Within GGA-PBEsol, tetragonal HfRuRh2B in P4/mmm, tetragonal (remark: without LO-TO splitting) is found to have a highest optical phonon frequency at Γ of 628 cm^-1. Within GGA-PBEsol, BaHgSe2 in Amm2 (remark: without LO-TO splitting) is found to have a highest optical phonon frequency at Γ of 231 cm^-1. tetragonal HfTa2Al4 in I4/mmm, tetragonal was studied in r²SCAN, where its ρ equals 8.921 g/cm3, its nearest-neighbor distance averaged over all atoms equals 2.673 Å, its a-axis lattice constant equals 6.690 Å, its cell length c equals 5.392 Å and its average Hf-site bond length (4 nearest neighbors) equals 2.887 Å. Within MACE-MPA-0 (machine-learned potential), rhombohedral CaLa2ZrO6 in R-3, rhombohedral is found to have a cell volume per atom of 15.4 Å3/atom.